{"compound": "pristine am-Al2O3 surface", "system": "surface Al atom (bonded to 3 O, and to F of the adsorbate; 0.2 Å below the adsorbate-free surface's top heavy atom) beside reacted WF6 (split into F5W (on Al and O) and F (on Al)), coverage 0.90 per nm²", "method": "HSE06 ΔSCF on r²SCAN+rVV10 geometries", "remark": "its lab check passed, but had no case like this; one small patch, and a learned potential made the glass; its calibration, in a metal, may not carry over; other products may be lower", "Al 2p3/2 core-level binding energy (CLBE, from the surface's pre-adsorption vacuum level, aligned to one measured peak) [eV]": 80.51}